Computed values

* rock-salt NiH: RPBE + Boltzmann transport with electron-phonon scattering (remark: the same calculation in r2SCAN missed its lab check on Hall coefficients for a constant mean free path) ordinary weak-field Hall coefficient at 295 K (negative if electron-like) -0.183 ×10⁻¹⁰ m³/C, phonon-limited Hall mobility at 295 K 3.1 cm²/(V s)